Calculated properties

compound & space group & system & method & remark & surface energy [J/m2] \\
\hline
(110) Bi$_2$Cd$_5$O$_8$ surface & I4/mmm & - & DFT (r2SCAN) & - & 0.51 \\
Zr3Ti3Cr6Ge5Si & P-62m & (11-20) surface & DFT (r2SCAN) & - & 2.04 \\
La6Mg5Ti5O24 & P-1 & (101) surface & DFT (r2SCAN) & - & 1.22 \\
(301) CsLiF$_2$ surface & I4/mcm & - & DFT (r2SCAN) & perhaps lowered by a distortion & 0.00 \\
(001) WFe$_3$C surface & P4/mmm & - & DFT (r2SCAN) & - & 1.85 \\
(111) V$_3$CoNi$_2$Si$_3$ surface & P2$_1$/c & - & DFT (r2SCAN) & - & 2.55 \\
(102) Mg$_3$MoN$_4$ surface & P-1 & - & DFT (r2SCAN) & - & 1.27 \\
(210) AlPO$_4$ surface & P-43m & - & DFT (r2SCAN) & - & 0.76 \\
(01-13) La$_2$GdO$_4$ surface & P-3m1 & - & DFT (r2SCAN) & - & 0.74 \\
LiPt2Al & P4/mmm & (100) surface & DFT (r2SCAN) & - & 1.82 \\
AuCd & P213 & (100) surface & DFT (r2SCAN) & - & 0.64 \\
(111) AgCu$_2$AsS$_4$ surface & I-42m & - & DFT (r2SCAN) & may be polar & 0.39 \\
(021) CuFe$_2$SnC$_2$O$_4$F$_{12}$ surface & C2/c & - & r2SCAN+rVV10 & may be polar & 0.55 \\
MgPo & P63mc & (20-21) surface & DFT (r2SCAN) & perhaps lowered by a distortion & 0.38 \\
(010) WFe$_5$P$_3$ surface & Amm2 & - & DFT (r2SCAN) & - & 1.45 \\
(01-18) CdGaAsS surface & R3m & - & DFT (r2SCAN) & - & 0.58 \\
(0001) BiHg$_3$Se$_4$Br surface & P6$_3$mc & - & r2SCAN+rVV10 & - & 0.23 \\
(211) YCoC$_2$ surface & Amm2 & treated as non-magnetic & DFT (r2SCAN) & - & 1.90 \\
(103) Mo$_3$Mn surface & P4/mmm & - & DFT (r2SCAN) & - & 2.77 \\
(110) WMn$_2$B$_4$ surface & Immm & - & DFT (r2SCAN) & - & 2.04 \\
(013) Rb$_3$Hg$_2$ surface & Immm & - & DFT (r2SCAN) & perhaps lowered by a distortion & 0.14 \\
(105) PbZr$_2$O$_2$ surface & I4/mmm & - & DFT (r2SCAN) & - & 1.02 \\
(001) Ag$_2$RuCO$_2$F$_6$ surface & P-1 & - & DFT (r2SCAN) & - & 0.07 \\
(10-10) TiV$_2$Pd$_9$ surface & P-3m1 & - & DFT (r2SCAN) & - & 1.89 \\